Calculated properties

1. InGaZnO4 quenched into the amorphous state at 3 K ps⁻¹, Zn atom (bonded to 5 O; 2.48 Å from the defect) at interstitial H (charge +1; as a hydroxyl; nearest metals Zn at 2.5 Å, Zn at 2.6 Å, In at 2.7 Å, Zn at 2.9 Å and Zn at 3.0 Å): r²SCAN (remark: such values missed their lab check; a learned potential made the glass) quadrupole coupling C_Q of ⁶⁷Zn -13.0 MHz, field-gradient asymmetry η 0.60